* YRhC in P42/mmc, (101) surface: r2SCAN meta-GGA surface energy per unit area 1.7 J m-2
* Tl3BSe3 in P63/m, (21-30) surface: r2SCAN meta-GGA surface energy per unit area 0.0 J m-2
* CuNaO in No. 67, (311) face: r2SCAN meta-GGA surface energy per unit area 0.6 J m-2
* BiCaTe4 in No. 164, (0001) face: r2SCAN meta-GGA surface energy per unit area 0.1 J m-2
* Zn2AsI in No. 33, (012) face: r2SCAN meta-GGA surface energy per unit area 0.4 J m-2
* LaAcBe2O5 in Cc, (11-1) surface: r2SCAN meta-GGA surface energy per unit area 1.1 J m-2
* BeKAs in No. 194, (0001) face: r2SCAN+rVV10 surface energy per unit area 0.7 J m-2
* Sn3AsTe2 in No. 164, (0001) face: r2SCAN+rVV10 surface energy per unit area 0.4 J m-2
* Ti4C3S in No. 194, (0001) face: r2SCAN meta-GGA surface energy per unit area 1.5 J m-2
* Ac2O3 in No. 63, (112) face: r2SCAN meta-GGA surface energy per unit area 0.8 J m-2
* AuLa5Te4 in No. 139, (110) face: r2SCAN meta-GGA surface energy per unit area 0.5 J m-2
* XeF2 in No. 139, (211) face: r2SCAN+rVV10 surface energy per unit area 0.2 J m-2
* Cr2NiO7 in No. 176, (11-20) face: r2SCAN+U surface energy per unit area 0.4 J m-2
* Ga6Pt7Mg4 in No. 229, (211) face: r2SCAN meta-GGA surface energy per unit area 1.3 J m-2
* B2NOF7 in No. 1, (100) face: r2SCAN+rVV10 (remark: may be polar) surface energy per unit area 0.5 J m-2
* Fe2SrO4 in No. 14, (100) face: r2SCAN meta-GGA surface energy per unit area 0.9 J m-2
* AlAgMg in No. 63, (110) face, same facet, different termination: r2SCAN meta-GGA surface energy per unit area 1.0 J m-2
* SnLiS in No. 12, (11-1) face: r2SCAN meta-GGA surface energy per unit area 0.3 J m-2
* Ti2La3Ge2Si2N11 in No. 32, (110) face: r2SCAN meta-GGA surface energy per unit area 1.7 J m-2
* SnGe2O6 in No. 150, (03-32) face: r2SCAN meta-GGA surface energy per unit area 1.6 J m-2
* AuBe2 in P63/mmc, (11-20) surface: r2SCAN meta-GGA surface energy per unit area 1.6 J m-2
* Sc4Ba3O9 in No. 148, (01-12) face: r2SCAN meta-GGA surface energy per unit area 0.9 J m-2
* InCd3AsS3 in No. 156, (10-10) face: r2SCAN+rVV10 surface energy per unit area 0.6 J m-2
* Pd3PtHg4 in I4/mmm, (211) surface: r2SCAN meta-GGA surface energy per unit area 1.0 J m-2